At the MS2 level, WMoIrCo4Cu (#6) (remark: doubtful: it includes the strain energy of another functional's geometry) shows an energy of mixing from WMoIrCo5 and WMoIrCu5 in the Amm2 structure of 69.47 meV/atom.